With optB86b-vdW on r2SCAN geometries, we obtain for Rh migration by the vacancy mechanism in VN (P-6m2) (on V's site, paired with a vacancy of V, rich limits set by the pure elements or spontaneous vacancies, ignoring other compounds) (remark: the same calculation in r2SCAN missed its lab check; diffusion in real samples may be far faster) an activation energy for diffusion including vacancy formation in the vanadium-rich limit of 6.97 eV and an activation energy for diffusion including vacancy formation in the nitrogen-rich limit of 4.24 eV.
With DFT (r2SCAN), we obtain for Os migration by the vacancy mechanism in IrO2 (P42/mnm) (on Ir's site, paired with a vacancy of Ir) a net atomic charge of Os from Bader analysis, lowest-energy state of 2.44 e, a magnetic moment of the osmium atom in the minimum-energy configuration of 0 Bohr magnetons, a ground-state relaxation volume of -2.0 Å^3 and a d_min(Os-O) in the lowest-energy configuration of 1.82 Å.